Pd₂Ge (P6₃/mmc) (pressure: 7.5 GPa) was studied in PET-OMat-S (machine-learned potential), where its cell volume per atom equals 14.6 Å³ per atom. ordered Ba₀.₅Sr₀.₅ZrO₃ (P4/mmm) (pressure: 12 GPa) was studied in DFT-LDA (remark: doubtful), where its directional harmonic mean hole mass ⟨1/m_h*⟩⁻¹ equals 1.121 m_e. GaAl₂P₃ (Cm) (uniaxially strained by +4.5% along [001]) was studied in CHGNet 0.3.0 (machine-learned potential), where its ΔE vs. the undeformed cell equals 6.396 meV per atom and its uniaxial tensile stress (negative in compression) equals 2.330 GPa. Within PET-OMat-S (machine-learned potential), TiBiSc₂O₆ (R3) is found to have a modulus of rigidity (Hill average) of 45.22 GPa, a Hill-averaged Young's modulus of 121.6 GPa, a C11 of 225.2 GPa, a C12 of 125.5 GPa, a C13 of 99.92 GPa and a C33 of 135.0 GPa. 2H-SnS2 (P-3m1) was studied in DFT (PBEsol), where its theoretical band-gap energy equals 1.12 eV. Experimentally, it has a band gap of 2.1 eV (n-type). A sheet of WSSe was studied in RPBE, where its valence band maximum below the vacuum level equals 5.20 eV. fcc elemental silver was studied in rVV10 (remark: doubtful), where its electronic DOS in a window of about ±0.2 eV centered on the Fermi energy equals 0.279 states/eV per atom. Hf₅ZrN₆ (C2/m) was studied in PET-OMAD-S (machine-learned potential) (remark: without LO-TO splitting), where its maximum zone-center phonon frequency (no LO-TO splitting) equals 567 cm⁻¹.